Simulation summary

A (0 1 0) slab of monoclinic Ga$_{5}$P$_{2}$As$_{3}$ (Cm) (7.9 Å film) was studied in PBEsol, where its ionization potential equals 5.11 eV.